DFT results

| Crystal | Case | Functional | Remark | Atoms-in-molecules (Bader) charge on the reacting hydrogen in the activated complex [e] | Atoms-in-molecules (Bader) charge on the reacting titanium in the activated complex [e] |
|---|---|---|---|---|---|
| SiO$_{2}$(101) (α-cristobalite, 4.9 single silanols/nm²) | reaction Si-O-H* + Ti(OMe)4 → Si-O-Ti(OMe)3* + MeOH (next cycle's ligand exchange; following O-H* + SiCl4 → O-SiCl3* + HCl and then O-SiCl3* + H2O → O-SiCl2(OH)* + HCl and then O-SiCl2(OH)* + H2O → O-SiCl(OH)2* + HCl and then O-SiCl(OH)2* + H2O → O-Si(OH)3* + HCl; the grafted Si is bonded to one O of the surface), in-plane supercell area of 1.63 nm² | r2SCAN+rVV10 | charges from the smooth valence density | 0.65 | 2.28 |